Calculated properties

Q: What does rev-vdW-DF2 give for VReS₄ in P6̄m2 (at 6 GPa)?
A: The DOS within ~0.2 eV of EF is 0.764 states/eV per atom.

Q: What does PBE give for SnSi7 in R3 (on the lattice of GeSi7)?
A: The DOS within ~0.2 eV of EF is 0.119 states/eV per atom.